Computed values

CrAu8Ag2(001) (#2), 7.6 Å thick layer by PBEsol (remark: not the ground state) → density of states within about 0.2 eV of the Fermi energy 0.373 states/eV per atom, spin polarization P close to the Fermi level 11.48 %, highest spin moment of any atom 3.665 Bohr magnetons
YFeCo3B (#191), B-site C, 1 out of 6 by PBEsol+DMFT → largest persistent d-electron local moment in the paramagnet 2.249 Bohr magnetons, maximum instantaneous local moment of a d shell 2.575 Bohr magnetons